DFT (r2SCAN) predicts that substitutional rhodium on the aluminum site in sapphire (aluminium oxide) (spin magnetic moments of 0 and 1 μB in charge states 0 and -1, respectively) (remark: such values missed their lab check) has a photoluminescence linewidth at 0 K for recombination of a conduction-band electron with the defect in charge state 0 of 0.76 eV and a PL FWHM (0 K, hole capture, initial charge -1) of 0.76 eV. DD-r²SCAN gives substitutional nickel on the silicon site in beta-carborundum (spin magnetic moments of 2 and 3 μB in charge states 0 and -1, respectively) (remark: such values missed their lab check) a photoluminescence linewidth at 0 K for recombination of a conduction-band electron with the defect in charge state 0 of 0.35 eV and a PL FWHM (0 K, hole capture, initial charge -1) of 0.34 eV. hybrid DFT (HSE06) gives an interstitial hydrogen atom next to substitutional aluminum on the hafnium site in monoclinic hafnium dioxide in P2$_{1}$/c (total magnetic moment 1 μB for q = -1 and 0 μB for q = -2, metastable configuration at q = -2) (remark: one charge is never the lowest (negative U); a lower electronic state was found; one charge would lose its carrier to a band; depends on the cell's size; the host also self-traps holes; such values missed their lab check) a PL FWHM (0 K, hole capture, initial charge -2) of 0.49 eV. hybrid DFT (HSE06) gives Bi on Si's site next to a vacancy of Si in diamond cubic Si in Fd-3m (net spin 2 μB at charge +1 and 1 μB at charge 0) (remark: the spin is unsure; may be a broken-symmetry spin state; such values missed their lab check) a photoluminescence linewidth at 0 K for recombination of a conduction-band electron with the defect in charge state +1 of 0.09 eV and a PL FWHM (0 K, hole capture, initial charge 0) of 0.06 eV. DFT (r2SCAN) predicts that substitutional scandium on the silicon site in alpha-quartz silicon(IV) oxide (spin magnetic moments of 1 and 0 μB in charge states 0 and -1, respectively) (remark: such values missed their lab check) has a photoluminescence linewidth at 0 K for recombination of a conduction-band electron with the defect in charge state 0 of 0.54 eV. HISS gives substitutional iridium on the silicon site in β-trisilicon tetranitride (spin magnetic moments of 1 and 2 μB in charge states 0 and -1, respectively) (remark: the spin is unsure; such values missed their lab check) a photoluminescence linewidth at 0 K for recombination of a conduction-band electron with the defect in charge state 0 of 0.56 eV and a PL FWHM (0 K, hole capture, initial charge -1) of 0.56 eV. HISS predicts that Sb on N's site in wurtzite GaN in P63mc (net spin 2 μB at charge +2 and 1 μB at charge +1) (remark: the spin is unsure; such values missed their lab check) has a photoluminescence linewidth at 0 K for recombination of a conduction-band electron with the defect in charge state +2 of 0.39 eV. DD-r²SCAN predicts that N on O's site in InGaZnO4 in P2/m (with its cations ordered, on the O site with 2 Ga + 2 Zn neighbours at a mean 1.99 Å, net spin 2 μB at charge +1 and 1 μB at charge 0, in a metastable form at charge 0) (remark: one charge is never the lowest (negative U); such values missed their lab check) has a photoluminescence linewidth at 0 K for recombination of a conduction-band electron with the defect in charge state +1 of 0.49 eV. hybrid DFT (HSE06) gives substitutional platinum on the gallium site in monoclinic gallia (Ga site, CN = 6 (O), d$_{avg}$ = 2.00 Å, M = 0 μB (q = +1), 1 μB (q = 0)) (remark: the host also self-traps holes; such values missed their lab check) a PL FWHM (0 K, hole capture, initial charge 0) of 0.64 eV. DD-r²SCAN predicts that a nitrogen monovacancy in wurtzite aluminium nitride (spin magnetic moments of 1 and 0 μB in charge states +2 and +1, respectively) (remark: such values missed their lab check) has a photoluminescence linewidth at 0 K for recombination of a conduction-band electron with the defect in charge state +2 of 0.54 eV. hybrid DFT (HSE06) predicts that a substitutional copper dopant in carbon in Fd$\bar{3}$m (spin magnetic moments of 3 and 2 μB in charge states 0 and -1, respectively) (remark: such values missed their lab check) has a photoluminescence linewidth at 0 K for recombination of a conduction-band electron with the defect in charge state 0 of 0.20 eV and a PL FWHM (0 K, hole capture, initial charge -1) of 0.23 eV.